An O atom (neighbours Ga at 1.96 Å (which has 5 O), Zn at 1.96 Å (4 O), Ga at 2.02 Å (5 O), Zn at 2.09 Å (5 O)) in amorphous InGaZnO₄ (a-InGaZnO₄) (defect-free, quenched sample 6, 1 eV broadening, energy scale calibrated to ZnO's measured peak) was studied in LAK with a full core hole on r²SCAN geometries (remark: such values missed their lab check; a learned potential made the glass), where its E_onset (O K-edge, σ = 0.25 Mb) equals 532.29 eV, its O K-edge XAS centroid (528–548 eV) equals 538.69 eV, its O K-edge XAS peak position (1st of 2 peaks) equals 535.1 eV and its absorption peak position E_peak at the O K edge (peak 2 of 2) equals 539.4 eV.